Calculated properties

RbBa2Nb3O10 (space group P4/mmm) by r2SCAN meta-GGA => energy of formation -3.04 eV per atom
LiTa3N4 (space group Pnnm) by r2SCAN meta-GGA => energy of formation -1.37 eV per atom
hexagonal Cs<sub>3</sub>BaF<sub>5</sub> (space group #187) by r2SCAN meta-GGA => energy of formation -3.24 eV per atom
monoclinic K<sub>2</sub>PbGeH<sub>6</sub> (space group #6) by r2SCAN+rVV10 => energy of formation -0.12 eV per atom